{"compound": "tetragonal AgNa2SbS4", "space_group": "I-42m", "method": "DFT (r2SCAN)", "E_form [eV atom⁻¹]": -0.65}
{"compound": "orthorhombic NiBrCl", "space_group": "Pmn21", "method": "DFT (r2SCAN)", "E_form [eV atom⁻¹]": -0.80}
{"compound": "tetragonal V2TlNSe2", "space_group": "P4/mmm", "method": "DFT (r2SCAN)", "E_form [eV atom⁻¹]": -0.91}
{"compound": "orthorhombic Ti4Li3O9", "space_group": "Amm2", "method": "DFT (r2SCAN)", "E_form [eV atom⁻¹]": -3.01}
{"compound": "monoclinic LiBAs2", "space_group": "Pm", "system": "no spin", "method": "DFT (r2SCAN)", "E_form [eV atom⁻¹]": -0.24}
{"compound": "(P4)(NH3)", "space_group": "Cm", "method": "r2SCAN+D4", "E_form [eV atom⁻¹]": -0.05}
{"compound": "W11B4P4", "space_group": "P-4m2", "method": "DFT (r2SCAN)", "E_form [eV atom⁻¹]": -0.24}
{"compound": "cubic SnPtLu", "space_group": "F-43m", "method": "DFT (r2SCAN)", "E_form [eV atom⁻¹]": -1.12}